Calculated properties

- AgP2BiS6, substitutional Si on the P site (site 1 of 2) in a sheet, 1 in 6: HSE06 hybrid DFT (remark: doubtful) CBM depth below vacuum 6.4 eV
- SiSn (Cm), (010) surface, 8.4 Å film, hydrogen-capped: DFT (PBE) CBM depth below vacuum 3.6 eV
- Sc2O3(0001) surface (R-3c), 9.4 Å film: r2SCAN meta-GGA (remark: doubtful: it includes the strain energy of another functional's geometry) γ_surf 1.6 J m⁻²
- GaVGe2(11-20) surface (P3m1), 6.2 Å film: DFT (PBE) (remark: doubtful: the cell's symmetry or starting geometry may have kept it from a lower structure) work function 4.2 eV